TASK predicts that an O vacancy near the interface of Al2O3 on Ga-terminated GaAs(001) (1.3 Å into the amorphous Al2O3 from interface 2, the lower cation-terminated (001) face of GaAs against Al2O3, at a site bonded to 2 Al + 1 Ga) (remark: one site in one model; shallow levels aren't counted; a lower structure may be missing) has a thermodynamically stable charge state for EF at the GaAs valence band maximum of 2 e and a q(EF = E_CBM), GaAs of 0.00 e.
HISS gives the oxygen vacancy (V_O) close to the interface of gallium-terminated GaAs(001) with HfO2 (0.4 Å into the amorphous HfO2 from interface 2, the lower cation-terminated (001) face of GaAs against HfO2, at a site bonded to 2 Ga + 1 Hf) (remark: one site in one model; shallow levels aren't counted; a lower structure may be missing) a thermodynamically stable charge state for EF at the GaAs valence band maximum of 2 e and a q(EF = E_CBM), GaAs of 0.00 e.